First-principles data

- Nd₅Bi₃ (P6₃/mcm): r2SCAN+rVV10 DOS at E_F 0.81 per eV per atom
- Ac3SnN (Pm-3m): r2SCAN+rVV10 DOS at E_F 0.57 per eV per atom
- BaNi₂In (R3̄m): r2SCAN meta-GGA DOS at E_F 0.59 per eV per atom
- MgVPd₆ (P4/mmm): r2SCAN meta-GGA DOS at E_F 0.65 per eV per atom
- La₃Au₄In₄ (Immm): r2SCAN meta-GGA DOS at E_F 0.66 per eV per atom
- CaAgSn (Imm2): r2SCAN meta-GGA DOS at E_F 0.25 per eV per atom
- Zr₄PtAu₃ (Cm): r2SCAN meta-GGA DOS at E_F 0.76 per eV per atom
- VCrFeGe (F4̄3m): r2SCAN meta-GGA DOS at E_F 0.50 per eV per atom